Calculated properties

orthorhombic As2Se3(301) surface (Pnma, #62) was studied in r2SCAN+D4, where its surface energy per unit area equals 0.21 J/m^2.

Within r2SCAN, trigonal BaSb2O6(2-1-12) surface (P-31m, #162) is found to have a surface energy per unit area of 0.95 J/m^2.

Within r2SCAN, the (110) surface of NaBaOsReO6 (F-43m) is found to have a surface energy per unit area of 1.18 J/m^2.

Within r2SCAN, the (101) surface of IrMoO6 (P21/c) is found to have a surface energy per unit area of 0.61 J/m^2.

Within r2SCAN+U, tetragonal MnGeO4(310) surface (I41md, #109) (remark: may be polar) is found to have a surface energy per unit area of 1.38 J/m^2.

Within r2SCAN, monoclinic HfTi2Mn8Zn(100) surface (Cm, #8) is found to have a surface energy per unit area of 1.74 J/m^2.

Within r2SCAN, tetragonal GeNbO4(101) surface (I41md, #109) (remark: may be polar) is found to have a surface energy per unit area of 0.41 J/m^2.

Within r2SCAN, tetragonal Sr4Tc5O15(110) surface (P4/m, #83) is found to have a surface energy per unit area of 1.32 J/m^2.